compound & symmetry & case & method & remark & heat of solution from its element [eV] \\
\hline
hexagonal BaNi9As5 (barium nickel arsenide) & #194 & dilute-limit Si incorporation & r²SCAN & it replaces As; with a chemical potential of -1.15 eV for the replaced atom & -1.49 \\